Compound & Space group & Theory & Result \\
\hline
TlTaSe3 & Pnma & r2SCAN+rVV10 & electron effective mass along the b axis 0.25 m₀; conduction-band effective mass along a 1.8 m₀; me* along c 2.2 m₀ \\
Ca2AlTiSi2O9F & P1 & r²SCAN & electron effective mass along the b axis 1.5 m₀ \\
NH₅SnPO₄F & Pnma & r2SCAN+rVV10 & conduction-band effective mass along a 0.30 m₀; electron effective mass along the b axis 0.96 m₀; me* along c 45 m₀ \\
ZrMg₄N₄ & P1̄ & r²SCAN & effective mass of electrons at an angle of 35° to the crystallographic b axis 0.30 m₀; effective mass of electrons at an angle of 23° to the crystallographic a axis 0.34 m₀; me* (34° from c*) 0.64 m₀ \\
Ag₆V₂O₁₃As₂ & C2/c & r²SCAN & electron effective mass along an axis tilted 14 degrees from [101̄] 1.9 m₀; electron effective mass along the b axis 4.4 m₀; electron effective mass along an axis tilted 8 degrees from [101] 5.6 m₀ \\
MnNiEu₂O₆ double perovskite & - & r2SCAN+U & effective mass of electrons at an angle of 14° to the crystallographic a axis 6.3 m₀; me* (14° from c*) 6.5 m₀; electron effective mass along the b axis 10 m₀ \\
BaBe2(BO3)F3 & P63 & r²SCAN & electron effective mass in the ab plane 0.79 m₀; me* along c 0.43 m₀ \\
Sn₂Co₂BaO₇ & C2/m & r2SCAN+U & conduction-band effective mass along a 0.28 m₀; electron effective mass along the b axis 0.28 m₀; out-of-plane (⊥ ab) electron effective mass m* 0.37 m₀ \\
C₁₁H₁₅N₅O₆ & P2₁ & r2SCAN+rVV10 & conduction-band effective mass along a 5.8 m₀; electron effective mass along the b axis 17 m₀ \\
NiMnP₂O₈ & R3 & r2SCAN+U & electron effective mass in the ab plane 3.4 m₀; me* along c 3.8 m₀ \\
Re₂Tm₅O₁₂ & C2/m & r²SCAN & electron effective mass along the b axis 0.39 m₀; effective mass mn* for electrons 7° away from the c axis 2.1 m₀; electron effective mass at 7° from the normal to the bc plane 3.4 m₀ \\
(C₆H₁₀O₄N₂)Cl₂ & P1̄ & r2SCAN+rVV10 & effective mass of electrons at an angle of 10° to the crystallographic a axis 1.3 m₀; electron effective mass m* along a direction tilted 10° from the reciprocal axis b* 5.8 m₀; me* (9° from c*) 13 m₀ \\
ordered Ba₀.₅Sr₀.₅SO₄ & P3̄m1 & r²SCAN & electron effective mass in the ab plane 0.68 m₀; me* along c 0.75 m₀ \\
Li₅SbS₄ & Immm & r²SCAN & conduction-band effective mass along a 0.23 m₀; electron effective mass along the b axis 0.99 m₀; me* along c 1.8 m₀ \\
PtCs₂Br₂F₄ & I4/mmm & r2SCAN+rVV10 & electron effective mass in the ab plane 3.7 m₀; me* along c 0.15 m₀ \\
AgSeCl₅ & C2/c & r2SCAN+rVV10 & me* (25° from c*) 2.3 m₀; [101̄]-direction electron mass 3.8 m₀; electron effective mass along the b axis 18 m₀ \\
ZnGa2Se2S2 & P1 & r²SCAN & electron effective mass along an axis tilted 17 degrees from [011̄] 0.20 m₀; effective mass of electrons at an angle of 3° to the crystallographic a axis 0.21 m₀; me* (22° from c*) 0.26 m₀ \\
ZrAg₂Se₃ & P1 & r²SCAN & electron effective mass along an axis tilted 7 degrees from [11̄0] 0.42 m₀; electron effective mass along an axis tilted 25 degrees from [011̄] 0.84 m₀; electron effective mass along an axis tilted 7 degrees from [111] 4.3 m₀ \\
SrSi₇P₁₀ & P1 & r²SCAN & effective mass of electrons at an angle of 25° to the crystallographic b axis 0.21 m₀; me* (32° from c*) 0.45 m₀; electron effective mass at 10° from the normal to the bc plane 1.3 m₀ \\
C10H14MnN8O2 & P-1 & r2SCAN+rVV10 & electron effective mass m* along a direction tilted 13° from the reciprocal axis b* 27 m₀; electron effective mass at 11° from the normal to the bc plane 37 m₀ \\
ReK₂Br₅Cl & I4mm & r2SCAN+rVV10 & electron effective mass in the ab plane 1.9 m₀; me* along c 1.0 m₀ \\
RhPCl₂ & P3m1 & r2SCAN+rVV10 & electron effective mass in the ab plane 0.61 m₀; me* along c 0.97 m₀ \\
HfNCl (hafnium nitride chloride) & R3̄m & r2SCAN+rVV10 & electron effective mass in the ab plane 0.60 m₀ \\
Ho₂PmTl₃Se₆ & C2/m & r2SCAN+rVV10 & conduction-band effective mass along a 0.49 m₀; electron effective mass along the b axis 0.56 m₀; out-of-plane (⊥ ab) electron effective mass m* 4.6 m₀ \\
MgFe2PaO6 & R3 & r2SCAN+U & electron effective mass in the ab plane 5.5 m₀; me* along c 8.8 m₀ \\
RhRb₄O₄ & I4/m & r²SCAN & me* along c 40 m₀ \\
SnSrF₆ & R3̄m & r²SCAN & electron effective mass in the ab plane 0.64 m₀; me* along c 0.55 m₀ \\
LiAuS & Fddd & r²SCAN & electron effective mass along the b axis 0.18 m₀; me* along c 0.20 m₀; conduction-band effective mass along a 0.43 m₀ \\
Zn₂BaP₂ & P3̄m1 & r²SCAN & electron effective mass in the ab plane 0.34 m₀; me* along c 1.5 m₀ \\
FrGdCdSe3 & Cmcm & r2SCAN+rVV10 & me* along c 18 m₀; conduction-band effective mass along a 26 m₀ \\
TiCu₂S₃ & P2₁/m & r2SCAN+rVV10 & electron effective mass along the b axis 0.55 m₀; effective mass mn* for electrons 5° away from the c axis 1.6 m₀; electron effective mass at 5° from the normal to the bc plane 4.7 m₀ \\
Cs4PoS & P4/mmm & r2SCAN+rVV10 & electron effective mass in the ab plane 0.37 m₀; me* along c 0.31 m₀ \\